Calculated properties

r2SCAN meta-GGA run on Ca7CuPt24O48 (Cmmm) finished: formation enthalpy = -1.17 eV/atom
r2SCAN meta-GGA run on Er2GaAl3 (R-3m) finished: formation enthalpy = -0.60 eV/atom
r2SCAN+rVV10 run on Sr2P2Se6 (P2_1/c) finished: formation enthalpy = -1.14 eV/atom
HSE06+D3 run on RbNbSBr4 (C2) finished: formation enthalpy = -1.24 eV/atom